| formula | space group | system | theory | remark | result | experiment |
|---|---|---|---|---|---|---|
| AuScSi | P-6m2 | at the r2SCAN equilibrium geometry | LAK | - | areal ballistic conductance for transport normal to the (0001) plane 0.0606 ×10¹⁵ S/m²; areal ballistic conductance for transport normal to the (10-10) plane 0.0668 ×10¹⁵ S/m²; areal ballistic conductance for transport normal to the (11-20) plane 0.0669 ×10¹⁵ S/m²; areal ballistic conductance for transport normal to the (10-11) plane 0.0690 ×10¹⁵ S/m² | - |
| gaseous FeBr(CO)4 | - | name: bromotetracarbonyliron | r2SCAN-D4//ωB97X-D3(BJ) | not checked against measurements | IP_vert 8.39 eV | - |
| reaction Ir(Cp)* → Ir(cyclo[CCHCHCHCH])* + H* on Ir(111) | - | - | optB88-vdW//rev-vdW-DF2 | the same calculation in rev-vdW-DF2 missed its lab check | forward barrier E_a,fwd, referenced to the adsorbed reactant 1.51 eV | - |
| amorphous Ga-Zn oxide (Ga:Zn = 1:1) | - | O atom (neighbours Ga at 1.81 Å (which has 4 O), Ga at 1.93 Å (5 O), Zn at 1.94 Å (4 O)), defect-free, quenched sample 2 | r2SCAN ΔSCF | not checked against measurements; a learned potential made the glass | O 1s core-level binding energy shift relative to the O average in the defect-free film -0.26 eV | - |
| interstitial Sb in organosilicate glass (SiCOH) with a CH3/Si ratio of 2/3 | - | charge state q = 0, arithmetic mean over cells | PBEsol on r2SCAN geometries | not checked against measurements; the glass is a bond-switching model | barrier for 10 Å migration out of its deepest site 1.88 eV | - |
| fcc Rh Σ3(111)[1-10] symmetrical tilt grain boundary with Ru solute | - | area per solute atom of 0.75 nm² | GGA-PBEsol | only its sign in r2SCAN was checked against measurements | Rice-Wang ΔW_sep per solute, most favorable free-surface site on either side of the fracture (< 0 embrittling) -0.07 eV | - |
| amorphous Si3N4 film surface with NH2 and NH site densities of 4.3 and 4.3 nm⁻², respectively | - | reaction Si(nBu)(OH)3 → C4H11O3Si* + H* (by O-H scission, opening one of the surface's Si-N bonds; Si(nBu)(OH)3 = butyltrihydroxysilane), at a gas pressure of 10 Pa, in a 1.16 nm² simulation cell | transition-state theory on HSE06-D3(BJ)//r2SCAN+rVV10 | r2SCAN+rVV10 missed its lab check on sticking probabilities; crowded by its periodic images; its edge-sharing tetrahedra may be unusually reactive; one patch of a glass that a learned potential made; the slab has a lower form | Arrhenius activation energy at 250 °C, relative to the adsorbed state 1.03 eV; lg(k/s⁻¹) for the reaction starting from the adsorbed state, 250 °C 2.4; log10 of the reverse rate constant in s⁻¹ at 250 °C -1.7; log10 of the gross forward rate per site in s⁻¹ at 250 °C, not corrected for the reverse reaction 0.4 | - |
| pristine Co(0001) | - | reaction Ru(tmm)(CO)3 → Ru(tmm)(CO)2* + CO* (Ru(tmm)(CO)3 = tricarbonyl(trimethylenemethane)ruthenium) at a full inhibitor layer of butanethiol (bound by BuSH → C4H9S* + ½ H2; 6.1 per nm²), at a gas pressure of 10 Pa, in a 1.47 nm² simulation cell | transition-state theory on r2SCAN+rVV10 | not checked against measurements; from a constrained structure, not a true saddle; other bonds change too; the inhibitors move aside, over an unknown barrier; the top may be a constrained point on the way into the layer; with estimated vibrations | log10(A / s⁻¹) for the reaction from the adsorbed state at 250 °C 12.5; lg(k/s⁻¹) for the reaction starting from the adsorbed state, 250 °C -51.3 | - |
| bare RuAl(110) | - | surface Ru atom (bonded to 6 Al and 4 Ru, and to C and O of the adsorbate; 0.1 Å above the adsorbate-free surface's top heavy atom; one of 3 alike) beside intact adsorbed tricarbonyl(2,3-dimethylbutadiene)ruthenium, coverage 1.00 per nm² | r2SCAN on r2SCAN+rVV10 geometries | at best metastable, as a reacted form is lower | ground-state Bader charge of Ru -1.39 e; Bader atomic charge q(Ru) in the core-hole final state, hole charge counted -1.29 e; range (max − min) of Ru 3d5/2 shifts over like atoms in the initial-state approximation 0.09 eV | - |
| reaction Ta(CH3C(CH2)(CH3)N)(N(CH3)2)3* → Ta(N(CH3)2)3* + CH3C(CH2)(CH3)N* on Si-terminated TaSi2(10-12) | - | - | optB88-vdW//rev-vdW-DF2 | this method puts whole depositions too far uphill | energy change of the surface reaction, each species adsorbed on its own -1.33 eV | - |
| gaseous GeH(NMe2) | - | name: (dimethylamido)hydridogermanium | ωB97M-V//ωB97X-D3(BJ) | - | ΔE for cation relaxation from the neutral equilibrium structure -0.37 eV | - |
| molybdenum disilicide (MoSi2) | I4/mmm | (100) facet, C11b structure, 16.0 Å slab, with a stepped cut in a cell of 3.20 × 15.63 Å | r2SCAN meta-GGA | - | WF 4.73 eV | MoSi2 (I4/mmm): work function 4.5 eV (approximate mid-value of reported values) |